First-principles data

hydroxylated α-cristobalite SiO2(101) (single silanols, 4.9 OH/nm²), band of the O-H stretch of OH bonded to Si (2 modes per cell) at the reacting site after the step Ga-O-H* + HfCl4 → Ga-O-HfCl3* + HCl (earlier: GaMe3 binds at O-H and loses Me as CH4, then H2O replaces the grafted group's Me with OH, releasing CH4 (twice)), 1.6 nm² supercell by PBEsol (remark: another conformer than in r2SCAN+rVV10; the product may have lower forms) => average interatomic distance in the bonds that stretch 0.976 Å